* Ti3VSi2Ge2 in Pmmm, (001) plane strained biaxially by -1.6%: PBE energy relative to the unstrained cell 3.184 meV/atom, mean in-plane stress, positive in tension -2.154 GPa
* TaNb6N7 (tantalum niobium nitride) in P-6m2, (0001) plane strained biaxially by -1.2%: PBE energy relative to the unstrained cell 7.505 meV/atom, mean in-plane stress, positive in tension -9.119 GPa
* Ge5Si in Imm2, +1.5% biaxial strain in the (001) plane, other dimensions held: optB86b-vdW energy relative to the unstrained cell 4.556 meV/atom, mean in-plane stress, positive in tension 2.087 GPa
* Ag3Pt intermetallic in Pm-3m, (001) plane strained biaxially by +0.75%: EAM (force field) energy relative to the unstrained cell 0.654 meV/atom, mean in-plane stress, positive in tension 0.856 GPa